DFT results

Task: estimate the SevenNet-l3i5 (machine-learned potential) result for the Ba$_{2}$IrO$_{6}$ (110) surface (Fm$\bar{3}$m) (film 11.4 angstroms in thickness).
Answer: surface energy per unit area 0.28 J m-2

Task: estimate the HISS result for the HCoOCl (11$\bar{2}$0) surface (P6$_{3}$mc) (film 8.2 angstroms in thickness) (remark: doubtful: it includes the strain energy of another functional's geometry).
Answer: surface energy per unit area 0.32 J m-2

Task: estimate the HISS+SOC result for the Rb$_{2}$NiSb$_{2}$ (100) surface (Cmcm) (film 11.0 angstroms in thickness) (remark: doubtful: it includes the strain energy of another functional's geometry).
Answer: surface energy per unit area 0.30 J m-2

Task: estimate the PBEsol result for the Sr$_{2}$PdO$_{4}$ (010) surface (Pbam) (film 9.8 angstroms in thickness).
Answer: surface energy per unit area 1.47 J m-2

Q: What does PET-MAD-S 1.6 (machine-learned potential) give for the (11-20) surface of SnSi8C (R3m) (3.8 Å film)?
A: The surface energy per unit area is 0.77 J m-2.

Q: What does HSE06 give for the TiCoSn (11$\bar{2}$0) surface (P6$_{3}$/mmc) (film 8.8 angstroms in thickness) (remark: doubtful: it includes the strain energy of another functional's geometry)?
A: The surface energy per unit area is 1.63 J m-2.

Q: What does PET-MAD-S 1.6 (machine-learned potential) give for the ordered ScSe$_{0.8}$S$_{0.2}$ (100) surface (I4/m) (film 8.5 angstroms in thickness)?
A: The surface energy per unit area is 0.75 J m-2.

Task: estimate the PBEsol result for the B2 uranium arsenide (110) surface (film 9.8 angstroms in thickness).
Answer: surface energy per unit area 1.16 J m-2